With r2SCAN meta-GGA, we obtain for a randomly substituted solid solution of Y0.25Sc0.75B2 (space group #191) a mean nearest-neighbour Y–B distance of 2.62 Å and a mean nearest-neighbour Sc–B distance of 2.57 Å.
Calculations on Y2GeCl8 (space group C2/m) with r2SCAN+rVV10 yield a vertical distance between the top and bottom atoms of a layer of 3.93 Å, a centre-to-centre layer separation in the crystal of 5.97 Å and a nearest atom-pair distance across the interlayer gap of 3.58 Å.
Calculations on interstitial oxygen in orthorhombic SbO(AsO4) (space group #19) with r2SCAN with HSE06 band edges (remark: further charges may be stable) yield a number of unpaired electrons in the +2 charge state of 2, a number of unpaired electrons in the 0 charge state of 0.00 and a number of unpaired electrons in the -2 charge state of 0.00.
With r2SCAN with HSE06 band edges, we obtain for N on O's site in YAlTeO6 (space group P-31c) (in the growth that favours it most) (remark: further charges may be stable) a ΔEf(q = +3) with the Fermi energy at the VBM of 1.20 eV, a ΔEf(q = +2) with the Fermi energy at the VBM of 1.95 eV, a ΔEf(q = +1) with the Fermi energy at the VBM of 3.19 eV, a ΔEf(q = 0) with the Fermi energy at the VBM of 4.27 eV and a ΔEf(q = -1) with the Fermi energy at the VBM of 7.32 eV.
Calculations on the (100) facet of tetragonal MgHf2Pt2 (space group #127) (Mg termination above Pt) with r2SCAN meta-GGA yield a work function of 4.02 eV.
With r2SCAN meta-GGA, we obtain for the (10-10) facet of hexagonal HoCuPb (space group #186) (CuPb termination above 2 Ho) an outward shift δz of outer Cu atoms with respect to mid-slab of -0.16 Å and an outward shift δz of outer Pb atoms with respect to mid-slab of 0.19 Å.
Calculations on the (01-15) facet of rhombohedral Ba8Pt3P (space group #166) (2 Ba termination above 2 Pt) with r2SCAN+rVV10 yield a work function of 2.40 eV.
Calculations on the (001) surface of BaAg2VS4 (space group I222) (ending in Ag over 2 S) with r2SCAN meta-GGA yield an isotropic surface stress f (tensile positive) of 0.8 N/m.
With r2SCAN+rVV10 with HSE06 band edges, we obtain for sulfur-site phosphorus in orthorhombic Ba3ThSe5S2 (space group #44) (in the growth that favours it most) a defect formation enthalpy with the Fermi energy at midgap of 2.19 eV.
Calculations on the sulfur-sulfur pair (S_O–S_O) in quartz (SiO2) (space group #154) with HSE06 hybrid DFT yield a μ_spin(q = +2) of 0 μ_B, a μ_spin(q = +1) of 1 μ_B and a μ_spin(q = 0) of 0 μ_B.
Calculations on a small hole polaron in trigonal LiNbO3 with r2SCAN meta-GGA yield an E_trap of 0.73 eV, a level position above the VBM of 2.11 eV, a lattice deformation energy of 1.38 eV and a hopping activation energy Ea of 0.21 eV.
Calculations on the calcium-niobium pair (Ca_Hf–Nb_Hf) in monoclinic HfO2 with r2SCAN meta-GGA (remark: the host may rearrange around Ca_Hf–Nb_Hf(+1)) yield a (+1/-1) thermodynamic transition level above the valence band edge of 0.15 eV.